crystal	symmetry	system	theory	remark	result
As1 Nb1 P1 Ta1	Pmm2	(001) biaxial strain, ε = -0.75%	r²SCAN	doubtful	density of states within about 0.2 eV of the Fermi energy 0.104 states/eV per atom
As1 In3 N1 P1	P3m1	-	LDA	-	density of states within about 0.2 eV of the Fermi energy 0.115 states/eV per atom
FeNi2Sn3	Cmmm	-	PBEsol	-	density of states within about 0.2 eV of the Fermi energy 0.614 states/eV per atom
Ag2 Pb1 S4 Zn1	I-42m	(100) biaxial strain, ε = -1.2%	PBE	doubtful	density of states within about 0.2 eV of the Fermi energy 0.256 states/eV per atom
Al6 Cu1 Pt2	I4/mmm	(001) biaxial strain, ε = +1.5%	r2SCAN+SOC	-	density of states within about 0.2 eV of the Fermi energy 0.346 states/eV per atom; average in-plane stress (tensile positive) 2.582 GPa
D0a MoNi₃	-	-	r²SCAN	-	density of states within about 0.2 eV of the Fermi energy 0.718 states/eV per atom
Ge1 Si1 W1	Cm	uniaxially strained by +1% along [010]	LDA	-	density of states within about 0.2 eV of the Fermi energy 0.159 states/eV per atom
Cu1 Zn1	P4mm	-	PBE+D3	doubtful	density of states within about 0.2 eV of the Fermi energy 0.237 states/eV per atom